We ran DFT-r2SCAN on interstitial molecular O₂ in amorphous InGaZnO₄ quenched at 3 K/ps (void-adjacent site, q = 0 geometry: triplet O₂, d(O–Zn) = 2.43 Å, no metal bond on the second O) (remark: a learned potential made the glass; not checked against measurements, and a related check on crystals missed; one site in one model; includes a lasting rearrangement of the glass) and found that its transition level below conduction band (0/-2) is 0.45 eV and its transition level below conduction band (0/-1) is 0.47 eV.